Simulation summary

Crystal	System	Theory	Remark	¹⁷O QCC (C_Q) [MHz]	Quadrupolar asymmetry parameter ηQ
amorphous InGaZnO4	O atom (bonded to 2 In, 1 Ga and 1 Zn; 3.19 Å from the defect) at an O vacancy holding one H (charge -1; as H on metal; the missing O was bonded to 3 In and 1 Zn; nearest metals Zn at 1.5 Å, Zn at 1.7 Å, Zn at 1.8 Å, Zn at 2.4 Å and Zn at 3.2 Å)	r2SCAN	such values missed their lab check; a learned potential made the glass; metals trap two of the electrons, and in HSE06 such forms are almost never as stable as charge +1; includes a lasting rearrangement of the glass	-2.94	0.53